crystal; case; theory; remark; log10 of the reactive sticking probability at 300 °C, assuming no blocking by the layer
N2O* → NO* + N* on Mo(110) precovered with 1.8 CH2CHCHCH2/nm²; 1.12 nm² surface supercell; harmonic transition-state theory on RPBE//rev-vdW-DF2; "the layer has a lower arrangement that the search missed; the layer rearranges into a higher form than its reference, and a lower one may exist"; 0.0